First-principles data

Within r2SCAN, Sc3Ni2 (R-3) is found to have a permittivity at 633 nm (ε1) of -2.6 and a permittivity at 633 nm (ε2) of 20.